Calculated properties

- Ga3Al4N7 [C2/m], substitutional Hg on the Al site (Hg_{Al}) (site 2 of 2), site fraction 1/16: DFT (LDA) (remark: doubtful: the moment doesn't fit the electron count, so bands are partly filled on this k-mesh) calculated widest gap near the Fermi level 1.226 eV, calculated gap between filled and empty levels 0.000 eV
- BaCuSi2P3 [P21/m], Na substituting for Ba, 1 in 6: DFT (r2SCAN) lattice constant a 4.517 Å, lattice constant b 10.19 Å, lattice constant c 6.940 Å, mean distance from the doped site to its 9 nearest neighbours 3.368 Å, change in volume per atom -1.336 %
- Mo4Se6TeS [P1]: HISS (remark: doubtful) calculated band gap 0.30 eV
- Hf2Nb2VC5 [R-3m], neutral V vacancy, 40-atom cell: mBEEF density of states within about 0.4 eV of the Fermi level 0.257 states/eV per atom
- AlSiO3, (10-10) thin film, slab thickness of about 8 Å, indexed in the ordered cell, O atoms nearest the surface replaced with S: N12-SX calculated band gap 4.21 eV
- Y6RhZn [C2/m], substitutional Al on the Zn site (Al_{Zn}), site fraction 1/4: hybrid DFT (HSE06) density of states within about 0.4 eV of the Fermi level 0.907 states/eV per atom
- Y6Rh2AlIn5Ge4 [Amm2]: PET-OMAD-S (machine-learned potential) bulk modulus 84 GPa
- SrNiCuZn [R3m], substitutional Cd on the Zn site (Cd_{Zn}), site fraction 1/8: vdW-DF2 density of states within about 0.4 eV of the Fermi level 0.488 states/eV per atom
- Pb8SSe6Te [Cmmm], neutral Pb vacancy (next to 1 S and 5 Se), 32-atom cell, from the pure elements: DFT (LDA) (remark: doubtful: it includes the strain energy of another functional's geometry) formation energy 2.55 eV
- BaCoSi [P4/nmm], neutral Ba interstitial (Ba_{i}), relative to the pure elements, supercell of 24 atoms: TM (remark: doubtful: it includes the strain energy of another functional's geometry) formation energy 2.30 eV
- Y3ZnGa3Ge2 [P31m], neutral missing Y atom (v_{Y}), relative to the pure elements, supercell of 27 atoms: SevenNet-l3i5 (machine-learned potential) formation energy 2.44 eV
- InAl3P2As2 [P-4m2], neutral antisite As on the P sublattice (As_{P}), cell size N_atoms = 32: DFT (LDA) calculated widest gap near the Fermi level 1.265 eV, calculated gap between filled and empty levels 1.265 eV
- VHf2TaC4 [R-3m], neutral N interstitial (N_{i}), cell size N_atoms = 32: DFT-PBEsol density of states within about 0.4 eV of the Fermi level 0.323 states/eV per atom
- Al2SnWO8 [Cm], substitutional Bi on the Sn site (Bi_{Sn}), site fraction 1/4: hybrid DFT (HSE06) lattice constant a 12.27 Å, lattice constant b 3.780 Å, lattice constant c 6.496 Å, mean distance from the doped site to its 6 nearest neighbours 2.221 Å, change in volume per atom 1.564 %
- SrCa3Rh [R-3m], substitutional Zr on the Ca site (Zr_{Ca}), site fraction 1/21: DFT (r2SCAN) lattice constant a 7.944 Å, lattice constant c 9.740 Å, mean distance from the doped site to its 2 nearest neighbours 2.498 Å, change in volume per atom -1.264 %
- VTaGe [P-62m]: DFT (r2SCAN) magnetic moment 0.42 μB per atom
- SrMgZn2Ge2(11-20) surface [P-3m1], d_slab = 8.6 Å: DFT-PBEsol density of states within about 0.2 eV of the Fermi level 0.196 states/eV per atom
- TaIr2Cu [I4/mmm]: PET-MAD-S 1.6 (machine-learned potential) elastic constant C44 129.2 GPa, Poisson's ratio (Hill average) 0.337, longitudinal speed of sound in a polycrystal 4.404 km/s, transverse speed of sound in a polycrystal 2.183 km/s, elastic Debye temperature 298.5 K
- SrAuAs(11-20) surface [P-6m2], d_slab = 6.7 Å: DFT (r2SCAN) density of states within about 0.2 eV of the Fermi level 0.183 states/eV per atom
- V2Ru [P-3m1]: DFT (r2SCAN) formation energy -0.37 eV per atom
- MnFePd3Ni3 [P4mm], neutral antisite Fe on the Ni sublattice (Fe_{Ni}) (next to 2 Fe, 2 Mn, 6 Ni and 2 Pd), relative to the pure elements, supercell of 32 atoms: MACE-MPA-0 (machine-learned potential) formation energy 0.21 eV
- Sb2Si2O7 [C2/m]: DFT-PBEsol (remark: doubtful: it relaxed to a cell whose proportions differ from the given one's by over 8%) formation energy -2.12 eV per atom
- Sr6RhPt [P-31c], neutral missing Pt atom (v_{Pt}), cell size N_atoms = 32: DFT-PBEsol density of states within about 0.4 eV of the Fermi level 0.650 states/eV per atom
- Fe2Pt2Ni7 [C2/m]: DFT-PBEsol magnetic moment 0.95 μB per atom
- InAl2P2Sb(11-20) surface [P3m1], d_slab = 4.1 Å: DFT-PBEsol ionization energy 5.56 eV
- Sc3ZrO [Cm], neutral Zr vacancy (12-fold site), 30-atom cell, from the pure elements: PET-OMAD-S (machine-learned potential) formation energy 1.84 eV
- BaSr2O3 [Immm], Ca substituting for Ba, 11.1% Ca: hybrid DFT (HSE06) lattice constant a 3.709 Å, lattice constant b 5.264 Å, lattice constant c 11.18 Å, mean distance from the doped site to its 6 nearest neighbours 2.535 Å, change in volume per atom -1.444 %
- wurtzite-stannite Cu2HgSiS4, substitutional Sb on the S site (Sb_{S}) (site 3 of 3), site fraction 1/16: DFT (r2SCAN) net spin moment of the cell 1 μB, largest spin moment on one atom 0.180 μB
- Zr4PtGa3 [Pmm2], neutral Ga interstitial (Ga_{i}), relative to the pure elements, supercell of 32 atoms: PET-OMAD-S (machine-learned potential) formation energy 0.93 eV
- Pb2Sn2SeTe2S [Pm]: DFT-PBEsol (remark: doubtful: the gap is so narrow that the bands may be crossed or inverted) calculated band gap 0.02 eV
- TaMo6(100) surface [I4/mmm], d_slab = 7.9 Å: hybrid DFT (HSE06) work function 3.87 eV
- CdHg3Se2Te2(11-20) surface [R3m], d_slab = 6.7 Å: HSE12 ionization energy 5.76 eV